| formula | space group | system | functional | specific surface energy [J/m²] |
|---|---|---|---|---|
| SrCaLaTaO$_6$ | P2$_1$, No. 4 | (100) facet | r2SCAN | 1.17 |